Simulation summary

[rev-vdW-DF2] reaction Ni(CH2CHCH2)(Cp)* → Ni(CH2CHCH)(Cp)* + H* on Ni/Si-terminated NiSi(111) precovered with 2.6 Si per nm², 1.16 nm² surface supercell: zero-point correction to the forward barrier = -0.14 eV